First-principles data

Task: estimate the r2SCAN meta-GGA result for Ca2SnO4 (space group Pbam).
Answer: magnetic moment 0.00 μB per atom

Q: What does r2SCAN meta-GGA give for Ru2ZnSi2 (space group I4/mmm, tetragonal)?
A: The magnetic moment is 0.00 μB per atom.

Q: What does r2SCAN+rVV10 give for KCuTe (space group P6_3/mmc, hexagonal)?
A: The magnetic moment is 0.00 μB per atom.

Q: What does r2SCAN+rVV10 give for Ba2Ni3N2 (space group Cmce, orthorhombic)?
A: The magnetic moment is 0.17 μB per atom.